[r2SCAN] CaINSr (P6₃mc), neutral N vacancy, 32-atom cell: avg. 1NN radial relaxation around the defect (+ outward, − inward) = 0.180 angstrom, greatest distance moved by any host atom = 0.195 angstrom